{"formula": "(110) BaTiO3/BaSnO3 perovskite SL", "case": "2 and 2 cation planes in turn, stress-free, space group Pma2", "xc": "r²SCAN+rVV10", "remark": "not checked against measurements", "mean bond length of Ba [Å]": 2.872, "shortest bond of Ba [Å]": 2.776, "effective coordination number of Ba": 11.9, "largest displacement of Ba from its ideal site [Å]": 0.09, "mean bond length of Ti [Å]": 1.953, "shortest bond of Ti [Å]": 1.822}
{"formula": "Si0.5Ge0.5(100)-(2×1), with one H on each dimer atom", "case": "band of the rock of CH3 bonded to N (mixed with the rock of CH3 bonded to C; the lower in wavenumber of 2 such; 6 modes per cell) at the reacting site after the step Si-H* + Hf(NEtMe)4 → Si-Hf(NEtMe)3* + HNEtMe, 1.2 nm² cell", "xc": "r²SCAN+rVV10", "remark": "one random arrangement of the alloy; the product may have lower forms", "share of the named motion in the band [%]": 54}
{"formula": "the aqueous equilibrium [Co(NO3)(H2O)5]²⁺ ⇌ [Co(NO3)(OH)(H2O)4]⁺ + H⁺", "case": "ligand, in any protonation state: nitrate", "xc": "r²SCAN-D4/SMD//B3LYP-D4 with 12 explicit outer waters", "remark": "the same calculation in ωB97M-V/SMD missed its lab check; the method's mean absolute error on like measurements is 2.6 log units", "pKa at 25 °C": 2.6}
{"formula": "ferroelectric Pca2_1 Hf0.5Zr0.5O2(001) film sandwiched between Ti-terminated TiN(111) electrodes under short-circuit conditions", "case": "8 cation planes thick, ordered alloy, rock-salt TiN strained to fit the film, abrupt single-domain model, polarization counted from cubic fluorite, with Ta in place of the metal of the electrode's first plane at its top interface, polarized toward the top interface", "xc": "r²SCAN+rVV10", "remark": "not checked against measurements; the reference film became distorted at an interface", "shift of the top interface's electron barrier from the unmodified interface's [eV]": 0.94}
{"formula": "4H-CSi", "sg": "P63mc", "case": "Al(Si)–H(i) complex, on the quasi-cubic site of Si, net spin 1 μB at charge -1 and 0 μB at charge -2", "xc": "HISS", "remark": "one charge is never the lowest (negative U); the pair isn't bound at some charges; from an extrapolated curve; such barriers missed their lab check, and real ones can be far lower", "classical capture barrier from the configuration-coordinate curves (hole capture at charge -2) [eV]": 0.75}
{"formula": "AlNb3", "sg": "Pm-3n", "case": "suspended (111)-oriented film, 0.49 nm in thickness,, 7 atomic layers, both faces Al-terminated", "xc": "PBEsol + non-self-consistent spin-orbit coupling on rescaled r²SCAN geometries", "density of states at the Fermi level [states/(eV atom)]": 0.964}
{"formula": "In-Ga-Zn oxide (amorphous, 3:1:2 metal atomic ratio)", "case": "Zn atom (neighbours O at 1.88, 1.92 and 1.94 Å; H at 1.85 Å; nearest metal Ga at 2.88 Å; 1.85 Å from the defect) at an O vacancy holding one H (charge +1; as H on metal; the missing O was bonded to 1 In and 2 Zn; nearest metals Zn at 1.9 Å, Zn at 2.0 Å, In at 2.1 Å, In at 3.3 Å and Ga at 3.4 Å)", "xc": "HSE06 on r²SCAN geometries", "remark": "such values missed their lab check; a learned potential made the glass; the sign means little, as η is near 1", "quadrupole coupling C_Q of ⁶⁷Zn [MHz]": 24.2, "field-gradient asymmetry η": 0.93}
{"formula": "isolated Mn atom on TiN(111) capped with a complete layer of O on the lattice sites of the next N layer", "xc": "transition-state theory on r²SCAN+rVV10", "remark": "this method missed its lab check on barriers; an idealized termination", "rate per path of hopping in the easiest direction (25 °C) [s⁻¹]": 1.6e+06, "rate per path of hopping in the easiest direction (100 °C) [s⁻¹]": 3.6e+07, "rate per path of hopping in the easiest direction (250 °C) [s⁻¹]": 1.2e+09, "rate per path of hopping in the easiest direction (400 °C) [s⁻¹]": 8.9e+09}